| Compound | Symmetry | System | Functional | Remark | Result | expt. |
|---|---|---|---|---|---|---|
| LaAuAgGe2 | I-4m2 | - | DFT (PBEsol) | - | density of states N(E) averaged over approximately EF ± 0.2 eV 0.270 states/eV per atom | - |
| Mg4Ag2Cu | R-3m | Sn substituting for Mg (11-fold site), 1 in 16 | DFT-LDA | - | density of states N(E) averaged over approximately EF ± 0.4 eV 0.320 states/eV per atom | - |
| Nb5Ni | Cmmm | (010) surface, 13.2 Å film | r2SCAN+rVV10 | - | density of states N(E) averaged over approximately EF ± 0.2 eV 1.152 states/eV per atom | - |
| B3 Ga1 Mo3 | Imm2 | - | SevenNet-0 (machine-learned potential) | - | Debye temperature from elastic wave velocities 382.6 K | - |
| Nb5 O8 Sr1 | P4/m | substitutional Zr on the Nb site (Zr_Nb) (4-fold site), 1 in 10 | hybrid DFT (HSE06) | - | density of states N(E) averaged over approximately EF ± 0.4 eV 0.119 states/eV per atom | - |
| Y2MnGa3 | P63/mmc | (10-10) surface, 9.5 Å film | r2SCAN+rVV10 | - | electron work function 3.13 eV | - |
| LaTi2Rh2 | I4/mmm | (100) surface, 8.5 Å film | AM05 | doubtful: it includes the strain energy of another functional's geometry | surface energy 1.80 J m-2 | - |
| (100) Ge2 Mn1 Sc2 surface | P4/mbm | 13.0 Å film | hybrid DFT (HSE06) | not the ground state | calculated band gap 0.00 eV | - |
| (110) Hf3 Pd2 Ru1 surface | P4/mmm | 9.0 Å film | DFT (r2SCAN) | - | density of states N(E) averaged over approximately EF ± 0.2 eV 0.669 states/eV per atom | - |
| Cu3 Zn1 | P6_3/mmc | - | DFT (PBEsol) | doubtful | density of states N(E) averaged over approximately EF ± 0.4 eV 0.258 states/eV per atom | - |
| Mo1 Rh2 Zn1 | P4/mmm | neutral Zn antisite on the Mo site (Zn_Mo), 32-atom cell, from the pure elements | TM | doubtful: it includes the strain energy of another functional's geometry | E_f 0.24 eV | - |
| MnSe | P4/nmm | In substituting for Mn, 1 in 16 | DFT-LDA | - | density of states N(E) averaged over approximately EF ± 0.4 eV 0.454 states/eV per atom; spin polarization ratio near the Fermi energy -16.16 %; cell spin magnetic moment 5.236 μB; max. atomic spin moment ms 4.179 μB | - |
| chi-WCo3 | - | substitutional Pt on the Co site (Pt_Co), 1 in 18 | PBEsol+DMFT | - | largest paramagnetic-state d-shell local moment at long times 0.240 μB; largest instantaneous d-shell magnetic moment 1.462 μB | - |
| PtCu4 | I4/mmm | (110) surface, 7.7 Å film | SevenNet-l3i5 (machine-learned potential) | - | surface energy 1.65 J m-2 | - |
| 3R-AgInO2 | - | substitutional Fe on the In site (Fe_In), 14.3% Fe | PBEsol0 | doubtful | calculated largest gap near EF 2.328 eV | undoped AgInO2 (α, delafossite, R-3m): band gap 1.92 eV |
| ordered Ta0.5Nb0.5N | P321 | substitutional As on the N site (As_N) (next to 2 Nb and 3 Ta), 1 in 18 | DFT (r2SCAN) | - | substitutional energy 5.80 eV | - |
| AgGaS2 | Pna21 | Sb substituting for S (site 2 of 2), 1 in 16 | DFT (r2SCAN) | - | cell spin magnetic moment 1 μB; max. atomic spin moment ms 0.258 μB | - |
| KGeF2Cl | P21/m | - | optB88-vdW | doubtful | electron effective mass m* 0.63 m_e | - |
| (001) Cu1 Pd1 Sn1 surface | I4/mmm | 13.5 Å film | PBEsol+DMFT | - | largest paramagnetic-state d-shell local moment at long times 0.010 μB; largest instantaneous d-shell magnetic moment 0.649 μB; effective mass enhancement 1.003 | - |
| Te3 Zr1 | P2_1/m | substitutional Br on the Te site (Br_Te) (site 3 of 3), 1 in 24 | DFT-LDA | - | substitutional energy -1.04 eV | - |
| Ag1 Ga1 S3 Zn1 | Cm | substitutional Hg on the Ag site (Hg_Ag), 1 in 6 | DFT-LDA | - | calculated largest gap near EF 0.340 eV; calculated E_LUMO − E_HOMO 0.000 eV | - |
| Ba2 In4 Ir1 Pd1 | Amm2 | - | PET-MAD-S 1.6 (machine-learned potential) | - | formation enthalpy -0.60 eV atom⁻¹ | - |
| (100) Au4 Pd3 Y1 surface | I4/mmm | 4.1 Å film | DFT (r2SCAN) | - | electron work function 4.62 eV | - |
| (100) Mg2 Sc1 Sn3 surface | Cmmm | 9.0 Å film | DFT-LDA | doubtful: it includes the strain energy of another functional's geometry | surface energy 0.83 J m-2 | - |